DFT results

Formula & Case & Theory & Remark & Energy relative to AbBcBbA BaAcAaB stacking [meV per unit cell] \\
\hline
antiparallel bilayer of WSi2N4 in AbBcBbA CbBaBbC stacking & sites lettered from the bottom, anions in capitals & r²SCAN+rVV10 & not checked against measurements & 40.43 \\